Simulation summary

1. Li3GdSb2 (P-3m1): r²SCAN root mean square atomic displacement (Li, ∥ c, 298 K) 0.153 Å, rms displacement of Li perpendicular to c at 298 K 0.137 Å, root mean square atomic displacement (Gd, ∥ c, 298 K) 0.087 Å, rms displacement of Gd perpendicular to c at 298 K 0.092 Å, root mean square atomic displacement (Sb, ∥ c, 298 K) 0.094 Å, rms displacement of Sb perpendicular to c at 298 K 0.088 Å
2. GaCsS3 (P21/c): r²SCAN+rVV10 root mean square displacement (RMSD) of S along the crystallographic a axis at 298 K 0.161 Å, rms vibrational amplitude of S in the b direction at 298 K 0.142 Å, root mean square atomic displacement (S, ∥ c, 298 K) 0.153 Å
3. InFeF6 (R-3): r²SCAN+U root mean square atomic displacement (Fe, ∥ c, 298 K) 0.081 Å, rms displacement of Fe perpendicular to c at 298 K 0.088 Å, root mean square atomic displacement (In, ∥ c, 298 K) 0.082 Å, rms displacement of In perpendicular to c at 298 K 0.089 Å, root mean square atomic displacement (F, ∥ c, 298 K) 0.123 Å, rms displacement of F perpendicular to c at 298 K 0.119 Å
4. MoSrSiO5 (C2/c): r²SCAN+U root mean square displacement (RMSD) of Si along the crystallographic a axis at 298 K 0.059 Å, rms vibrational amplitude of Si in the b direction at 298 K 0.060 Å, root mean square atomic displacement (Si, ∥ c, 298 K) 0.069 Å, root mean square displacement (RMSD) of O along the crystallographic a axis at 298 K 0.084 Å, rms vibrational amplitude of O in the b direction at 298 K 0.080 Å, root mean square atomic displacement (O, ∥ c, 298 K) 0.089 Å
5. Ag2Y2Te3Se (Cm): r²SCAN+rVV10 root mean square displacement (RMSD) of Ag along the crystallographic a axis at 298 K 0.148 Å, rms vibrational amplitude of Ag in the b direction at 298 K 0.172 Å, root mean square atomic displacement (Ag, ∥ c, 298 K) 0.178 Å, root mean square displacement (RMSD) of Y along the crystallographic a axis at 298 K 0.111 Å, rms vibrational amplitude of Y in the b direction at 298 K 0.104 Å, root mean square atomic displacement (Y, ∥ c, 298 K) 0.107 Å
6. SnGa4Sb2Se (I-42m): r²SCAN+rVV10 root mean square atomic displacement (Se, ∥ c, 298 K) 0.097 Å, rms displacement of Se perpendicular to c at 298 K 0.100 Å
7. PtDyAs (P63/mmc): r²SCAN root mean square atomic displacement (Dy, ∥ c, 298 K) 0.079 Å, rms displacement of Dy perpendicular to c at 298 K 0.091 Å, root mean square atomic displacement (Pt, ∥ c, 298 K) 0.115 Å, rms displacement of Pt perpendicular to c at 298 K 0.079 Å, root mean square atomic displacement (As, ∥ c, 298 K) 0.097 Å, rms displacement of As perpendicular to c at 298 K 0.073 Å
8. potassium pyrotellurite (P21/c): r²SCAN root mean square displacement (RMSD) of K along the crystallographic a axis at 298 K 0.137 Å, rms vibrational amplitude of K in the b direction at 298 K 0.134 Å, root mean square atomic displacement (K, ∥ c, 298 K) 0.128 Å, root mean square displacement (RMSD) of Te along the crystallographic a axis at 298 K 0.104 Å, rms vibrational amplitude of Te in the b direction at 298 K 0.104 Å, root mean square atomic displacement (Te, ∥ c, 298 K) 0.103 Å
9. V5KSe8 (Cm): r²SCAN root mean square displacement (RMSD) of Se along the crystallographic a axis at 298 K 0.088 Å, rms vibrational amplitude of Se in the b direction at 298 K 0.086 Å, root mean square atomic displacement (Se, ∥ c, 298 K) 0.091 Å
10. Ga2Y4O9 (P21/c): r²SCAN root mean square displacement (RMSD) of Y along the crystallographic a axis at 298 K 0.066 Å, rms vibrational amplitude of Y in the b direction at 298 K 0.068 Å, root mean square atomic displacement (Y, ∥ c, 298 K) 0.074 Å, root mean square displacement (RMSD) of Ga along the crystallographic a axis at 298 K 0.070 Å, rms vibrational amplitude of Ga in the b direction at 298 K 0.066 Å, root mean square atomic displacement (Ga, ∥ c, 298 K) 0.065 Å
11. SrSbF5 (Pbcm): r²SCAN root mean square displacement (RMSD) of F along the crystallographic a axis at 298 K 0.147 Å, rms vibrational amplitude of F in the b direction at 298 K 0.151 Å, root mean square atomic displacement (F, ∥ c, 298 K) 0.139 Å
12. Sr5BaTe6 (C2/m): r²SCAN+rVV10 root mean square displacement (RMSD) of Ba along the crystallographic a axis at 298 K 0.108 Å, rms vibrational amplitude of Ba in the b direction at 298 K 0.109 Å, root mean square atomic displacement (Ba, ∥ c, 298 K) 0.108 Å, root mean square displacement (RMSD) of Sr along the crystallographic a axis at 298 K 0.112 Å, rms vibrational amplitude of Sr in the b direction at 298 K 0.112 Å, root mean square atomic displacement (Sr, ∥ c, 298 K) 0.112 Å